First-principles data

We ran CCSD(T)//ωB97X-D3(BJ) on the gas-phase dissociative electron attachment e⁻ + Zr(vinyl)Cl3 → Zr(vinyl)Cl2⁻ (rearranged) + Cl (remark: not checked against measurements) and found that its thermochemical threshold at 0 K is 2.55 eV.

When the gas-phase dissociative electron attachment e⁻ + PCl2(OtBu) → PCl2⁻ + OtBu is calculated with r2SCAN-D4//ωB97X-D3(BJ) (remark: not checked against measurements), the thermochemical threshold at 0 K is 2.00 eV.

We ran r2SCAN-D4//ωB97X-D3(BJ) on the gas-phase dissociative electron attachment e⁻ + GaF3(thf) → GaF2(thf)⁻ (as loosely held pieces) + F (thf: tetrahydrofuran) (remark: not checked against measurements) and found that its thermochemical threshold at 0 K is 3.30 eV.

We ran PBE0-D3(BJ)//ωB97X-D3(BJ) on the gas-phase dissociative ionization e⁻ + AlMe(OMe)2 → Al(OMe)2 + CH3⁺ + 2 e⁻ (remark: not checked against measurements) and found that its thermochemical threshold at 0 K is 13.45 eV.

When the gas-phase ion-pair formation e⁻ + SiEt3Cl → SiEt2Cl⁻ + C2H5⁺ + e⁻ is calculated with ωB97M-V//ωB97X-D3(BJ) (remark: not checked against measurements), the thermochemical threshold at 0 K is 10.17 eV.

We ran ωB97M-V//ωB97X-D3(BJ) on the gas-phase dissociative electron attachment e⁻ + InMePh → InPh⁻ + CH3 (remark: not checked against measurements) and found that its thermochemical threshold at 0 K is 0.70 eV.

When the process MoHF(g) + e⁻ → MoF(g) + H⁺(g) + 2e⁻ is calculated with PBE0-D3(BJ)//ωB97X-D3(BJ) (remark: not checked against measurements), the thermochemical threshold at 0 K is 16.11 eV.

We ran PBE0-D3(BJ)//ωB97X-D3(BJ) on the gas-phase dissociative electron attachment e⁻ + TiCl2(NMe2) → TiCl(NMe2)⁻ + Cl (remark: not checked against measurements; a ground state's spin is unsure) and found that its thermochemical threshold at 0 K is 4.28 eV.

We ran ωB97M-V//ωB97X-D3(BJ) on the electron-impact fragmentation of BOBr gas into the anion BO⁻ and the atomic cation Br⁺ (remark: not checked against measurements) and found that its thermochemical threshold at 0 K is 13.47 eV.

When the gas-phase dissociative electron attachment e⁻ + AsH2(SiMe3) → AsH2⁻ + SiMe3 is calculated with r2SCAN-D4//ωB97X-D3(BJ) (remark: not checked against measurements), the thermochemical threshold at 0 K is 1.64 eV.

We ran r2SCAN-D4//ωB97X-D3(BJ) on electron-impact ion-pair formation from gas-phase ReO(OH) giving Re(OH)⁺ and O⁻ (remark: not checked against measurements) and found that its thermochemical threshold at 0 K is 13.15 eV.

When the gas-phase dissociative ionization e⁻ + SnMe(NH2) → Sn(NH2)⁺ + CH3 + 2 e⁻ is calculated with B2GP-PLYP-D3(BJ)//ωB97X-D3(BJ) (remark: not checked against measurements), the thermochemical threshold at 0 K is 8.98 eV.

When the gas-phase dissociative ionization e⁻ + ZnEt(tBu) → ZnEt⁺ + tBu + 2 e⁻ is calculated with r2SCAN-D4//ωB97X-D3(BJ) (remark: not checked against measurements), the thermochemical threshold at 0 K is 9.30 eV.

When dissociative ionization of gas-phase LaCl3 by electron impact to give LaCl2⁺ + Cl + 2e⁻ is calculated with CCSD(T)//ωB97X-D3(BJ) (remark: not checked against measurements), the thermochemical threshold at 0 K is 11.21 eV.

We ran CCSD(T)//ωB97X-D3(BJ) on electron-impact ion-pair formation from gas-phase InH2(OH) giving InH(OH)⁺ and H⁻ (remark: not checked against measurements) and found that its thermochemical threshold at 0 K is 9.34 eV.

We ran r2SCAN-D4//ωB97X-D3(BJ) on the dissociative (e,2e) reaction of gas-phase CaI leading to I⁺ and atomic Ca (remark: not checked against measurements) and found that its thermochemical threshold at 0 K is 13.57 eV.